First-principles data

* monoclinic TaNbW2B2 (space group Pm, #6): PET-OMat-S (machine-learned potential) max. Γ phonon freq. (computed cell) 713.7 cm-1
* trigonal Ga5Sb3N6As2 (space group P3m1, #156), at the lattice parameters of Ga5Al3N6As2: MACE-MPA-0 (machine-learned potential) lowest optical phonon frequency at Γ (imaginary shown as negative) -55.86 cm-1
* tetragonal Ga2Al4P3As3 (space group P-4m2, #115): DFT-LDA V/N 21.1 A^3/atom
* monoclinic silver gallium sulfide (space group Cc, #9): DFT-LDA computed smallest direct gap 0.822 eV; vs experiment: AgGaS2 (chalcopyrite, I-42d): band gap = 2.68 eV
* Au2Al2Se3Te (space group C2), at 2 GPa: DFT (r2SCAN) (remark: without LO-TO splitting) highest-frequency Γ mode without LO–TO splitting 375 cm-1
* Sr2Fe2OS2H2 (space group I4/mmm): PBEsol+SOC net spin moment 0.86 μB/atom
* orthorhombic Na2AlI3 (space group Immm, #71): WC ΔEf -0.97 eV per atom
* La3YO (space group Pm-3m), at 0.5 GPa: DFT (r2SCAN) a-axis length 5.177 Å, crystal density 6.244 g/cm^3, mean distance to the closest neighbouring atom 2.803 Å, min. O–1NN distance 2.588 Å, distance from O to its farthest first-shell neighbor 2.588 Å, (V − V0)/V0 -0.943 %
* monoclinic Cu2MgSiSeTe3 (space group Cm, #8): DFT (PBEsol) computed smallest direct gap 0.667 eV
* orthorhombic In2Ga3P3Te2Se (space group Pmm2, #25): HISS V/N 25.4 A^3/atom
* Al5N3O3 (space group Pmm2): DFT-LDA V/N 11.1 A^3/atom
* orthorhombic InGa4As2Sb3 (space group Imm2, #44), -1% biaxial strain parallel to (001): MACE-MPA-0+D3(BJ) (machine-learned potential) (remark: without LO-TO splitting) highest-frequency Γ mode without LO–TO splitting 242 cm-1